V2RuCoSi2(100) (Pmn21, no. 31), film 5.5 angstroms in thickness by GGA-PBE -> near-Fermi-level density of states (DOS, window half-width ≈ 0.2 eV) 1.145 states/eV per atom
Cd2SiGeO6 (R-3, no. 148) by GGA-PBE -> directional harmonic mean hole mass ⟨1/mh*⟩⁻¹ 1.935 m₀